{"formula": "rutile tin dioxide", "sg": "P42/mnm", "case": "Co_Sn defect, total spin moment of 2 μB in the +1 charge state and 1 μB in the 0 charge state", "xc": "HISS", "remark": "the spin is unsure; this method missed its lab check", "(+/0) CTL above the VBM [eV]": 0.99, "(+/0) CTL below the CBM [eV]": 3.06}
{"formula": "silicon (Si)", "case": "Ni_Si defect, q = -1, S = 1/2, n_def = 1 × 10²⁰ cm⁻³, T = 300 K, RTA solution, no scattering by free electrons or holes", "xc": "r2SCAN + T-matrix and Boltzmann transport", "remark": "this method missed its lab check on dopants that give free carriers; leaves out scattering by the defect's spin or reorientation; rough, as its electronic state depends on the k-points; sensitive to a small gap between the defect's levels", "frequency up to which the spectral thermal conductivity integrates to 50% of κ_lat [THz]": 3.5, "MFP at the 50% point of the phonon thermal conductivity accumulation function [nm]": 65}
{"formula": "amorphous 2:1:3 indium-gallium-zinc oxide", "case": "O atom (bonded to 2 In and 1 Ga; 3.78 Å from the defect) at interstitial H (charge +1; as a hydroxyl; nearest metals In at 2.5 Å, Zn at 2.6 Å, In at 2.6 Å, Zn at 2.7 Å and Zn at 2.8 Å)", "xc": "HSE06 on r2SCAN geometries", "remark": "such values missed their lab check; a learned potential made the glass", "C_Q(¹⁷O) [MHz]": 5.42}
{"formula": "PtAl2", "sg": "Fm-3m", "case": "B trapped at a vacancy of Al, B next to 3 Pt and 3 Al", "xc": "r2SCAN+rVV10 on rescaled r2SCAN geometries", "remark": "not checked against measurements; the lowest interstitial has a host atom off its site, which may take a high barrier to reach; in the undisturbed crystal it would dissolve less, bind to vacancies much more strongly and perhaps move faster", "binding energy Eb between the vacancy and the B interstitial (zero-point vibrations omitted, positive if binding is favourable) [eV]": 1.04, "B–vacancy binding energy (relative to interstitial B, positive for attraction, with r2SCAN ZPE correction) [eV]": 1.04}
{"formula": "the gas-phase ligand exchange Ti(N(CH3)2)3Cp + AlCl3 → Ti(N(CH3)2)2CpCl + Al(N(CH3)2)Cl2", "xc": "transition-state theory with Eckart tunneling on ωB97M-V//ωB97X-D3(BJ)", "remark": "not checked against measurements; in ωB97M-V at 300 °C it's limited by collisions, so only an upper bound; overstated, as the saddle lies below the reactants", "log₁₀[k∞(100 °C)/(cm³ molec⁻¹ s⁻¹)]": -9.6, "log₁₀[k∞(200 °C)/(cm³ molec⁻¹ s⁻¹)]": -9.6, "log₁₀[k∞(300 °C)/(cm³ molec⁻¹ s⁻¹)]": -9.5, "log₁₀[k∞(400 °C)/(cm³ molec⁻¹ s⁻¹)]": -9.5}
{"formula": "α-quartz silica", "case": "C_Si-Zr_Si pair, lowest-energy configuration for each charge state", "xc": "HSE06 hybrid DFT", "remark": "not checked against measurements", "formation energy relative to the unstrained crystal at -1.5% hydrostatic volume strain, defect charge 0 [meV]": -20, "formation energy relative to the unstrained crystal at +1.5% hydrostatic volume strain, defect charge 0 [meV]": 20, "formation energy at -2% (001) biaxial strain relative to the unstrained crystal, q = 0 [meV]": -30, "strain-induced shift in formation energy for the lowest-energy defect orientation, uniaxial stress along [100], -1% strain, q = 0 [meV]": -82, "strain-induced shift in formation energy for the lowest-energy defect orientation, uniaxial stress along [100], +1% strain, q = 0 [meV]": -41}
{"formula": "trinickel silicide (Ni3Si)", "sg": "Pm-3m", "case": "interstitial Co diffusion", "xc": "RPBE on r2SCAN geometries", "local magnetic moment on Co in the most stable configuration [Bohr magnetons]": 0.75}
{"formula": "CpCo(CO)2/purge/Si3H8/purge sequence for thermal CoSi2 ALD on the Co/Si-terminated CoSi2(110) substrate", "case": "doses: 10 Pa for 2 s then 100 Pa for 10 s, with 5 s purges", "xc": "a mean-field microkinetic model on r2SCAN+rVV10//rev-vdW-DF2 (worse than guessing on published processes)", "remark": "this model missed its lab check; the precursor already loosens a ligand as it lands; the model has no sink for the precursor's carbon, so any that stays limits growth; no growth of CoSi2, with solid C favoured; that may be false, as this functional puts deposition too far uphill", "net growth per cycle (GPC) of Co at 200 °C [atoms/nm²]": 0.00, "net growth per cycle (GPC) of Si at 200 °C [atoms/nm²]": 0.00, "net growth per cycle (GPC) of Co at 300 °C [atoms/nm²]": 0.00, "net growth per cycle (GPC) of Si at 300 °C [atoms/nm²]": 0.00, "net growth per cycle (GPC) of Co at 400 °C [atoms/nm²]": 0.00, "net growth per cycle (GPC) of Si at 400 °C [atoms/nm²]": 0.00}